DFT results

VYbO4(100) (I4_1/amd), 3.5 Å thick film by HSE (remark: doubtful: this k-mesh is coarse for a metal) -> conduction band minimum below the vacuum level 3.95 eV
LaFI2 (P6_3/mmc), sheet, 2 monolayers by BLYP+D3(BJ) -> conduction band minimum below the vacuum level 3.54 eV
SrB2C2(100) (I4/mcm), 10.8 Å thick film by HSE -> conduction band minimum below the vacuum level 3.01 eV
BaSiF6(001) (Fm-3m), 12.8 Å thick film by r2SCAN+D4+SOC -> conduction band minimum below the vacuum level 1.34 eV